ordered Ba0.5Sr0.5Zr0.5Ti0.5O3 in #216 | r²SCAN (remark: doubtful: the cell and its end members may not have kept one structure) | energy of mixing from Ba2ZrTiO6 and Sr2ZrTiO6 in the Fm-3m structure 4.893 meV/atom